Calculated properties

PBE predicts that the (11-20) surface of InGaPAs (R3m) (6.2 Å film) has a valence band maximum below the vacuum level of 5.13 eV.
r2SCAN gives CdMgSe<sub>2</sub> (11-20) (R3m) (4.3 Å slab) a valence band maximum below the vacuum level of 6.37 eV.